DFT results

Task: estimate the RPBE result for Al-substituting Zr at the [001] symmetric tilt Σ5 (310) grain boundary in CsCl-type RhAl (0.84 nm² per solute atom) (remark: not checked against measurements).
Answer: Rice-Wang change in the work of separation per solute atom (negative if embrittling) (solute left where the cleavage finds it) 0.23 eV

Task: estimate the rev-vdW-DF2 result for CH₃CH(CH₃)OH(ads) on PF₃-precovered Mo(110) with a PF₃ areal density of 3.6 × 10^14 cm⁻² (A = 1.12 nm²).
Answer: shortest bond from adsorbate O to surface Mo 2.34 Å, C-C bond length within the adsorbate 1.51 Å and C-O bond length within the adsorbate 1.52 Å

Task: estimate the PBEsol ΔSCF on r2SCAN+rVV10 geometries result for an N atom (bonded to 2 C and Si, and to Ga of the surface) of intact adsorbed SiMe3(NMe2) on bare GaN(10-10) (coverage 1.01 per nm²) (remark: its lab check passed, but had no case like this; at best metastable, as a reacted form is lower).
Answer: core-level N 1s binding energy (from the vacuum level of the adsorbate-free surface, calibrated to one measured line) 404.85 eV and core-level N 1s binding-energy shift (relative to the substrate's own line) 2.77 eV

Q: What does DFT-r2SCAN give for Cl migration by the interstitial mechanism in VN (space group P-6m2) (at rest Cl takes a site of N and pushes that atom out, at the highest saddle for diffusion in three dimensions, Cl next to 3 N and 4 V)?
A: The shortest Cl-N distance is 1.83 Å, the shortest Cl-V distance is 1.98 Å, the distance of Cl from the nearest ideal N site is 1.34 Å and the length of Cl's hop is 1.57 Å.

Q: What does r2SCAN+rVV10 give for a metal-ferroelectric-metal stack of (111)-oriented Pca2_1 Hf₀.₅Zr₀.₅O₂ and Rh(111) electrodes at zero bias (6 cation planes thick, ordered alloy, fcc Rh strained to fit the film, abrupt single-domain model, polarization counted from cubic fluorite, with 1/2 O added for each outermost cation at its top interface, polarized toward the top interface, at the interface that the polarization points toward) (remark: not checked against measurements; the film reconstructed here)?
A: The areal density of contacts from the film's O to the electrode's Rh is 15.5 per nm², the shortest length of contacts from the film's O to the electrode's Rh is 1.98 Å, the mean length of contacts from the film's O to the electrode's Rh is 2.13 Å, the areal density of contacts from the film's Hf to the electrode's Rh is 15.5 per nm², the shortest length of contacts from the film's Hf to the electrode's Rh is 2.89 Å and the mean length of contacts from the film's Hf to the electrode's Rh is 3.47 Å.

Task: estimate the PBEsol at r2SCAN's lattice result for the indium vacancy paired with a sulfur atom occupying an arsenic lattice site in CuAu-I ordered In₀.₅Ga₀.₅As (space group P-4m2) (In and Ga in alternate (001) planes (the real alloy is mostly random), charge -2, Cs symmetry, local vibrational mode: the only one) (remark: may lie within the host's longitudinal optical band).
Answer: harmonic wavenumber (64-site cell, one k-point) 274 cm-1

Q: What does LAK on r2SCAN geometries give for an In atom (neighbours O at 2.11, 2.12, 2.14, 2.16 and 2.36 Å; nearest metal Ga at 2.98 Å; 2.35 Å from the defect) at an O vacancy with one H 2.3 Å away (charge 0; as H on metal; the missing O was bonded to 4 In; the metals nearest to the vacant site are In at 1.9 Å, In at 2.3 Å, In at 2.6 Å, In at 2.8 Å and In at 3.5 Å) in amorphous InGaZnO_x (In/Ga/Zn molar ratio 2/1/1) (remark: not checked against measurements; a learned potential made the glass; the isotropic part lacks core polarization; this form is never the stable one in HSE06)?
A: The isotropic ¹¹⁵In hyperfine coupling is 147 MHz, the principal ¹¹⁵In hyperfine value (smallest in size) is 133 MHz, the principal ¹¹⁵In hyperfine value (middle in size) is 135 MHz and the principal ¹¹⁵In hyperfine value (largest in size) is 172 MHz.

Task: estimate the harmonic transition-state theory on optB88-vdW//rev-vdW-DF2 result for the reaction SiH₂I₂* → SiH₂I* + I* on Ru/Si-terminated CsCl-type RuSi(110) precovered with 5.1 I per nm² (A = 0.97 nm²) (remark: the same calculation in rev-vdW-DF2 missed its lab check on clean surfaces' barriers; the barrier may be too low, as DFT didn't follow the whole path).
Answer: log10 of the forward rate constant in s⁻¹ (200 °C) 4.3, log10 of the forward rate constant in s⁻¹ (300 °C) 5.7, log10 of the forward rate constant in s⁻¹ (400 °C) 6.6, log10 of the backward rate constant in s⁻¹ (300 °C, per site at unit coverages) 3.2 and log10 of the reaction probability per collision from the gas (300 °C, if the layer doesn't block it) -6.8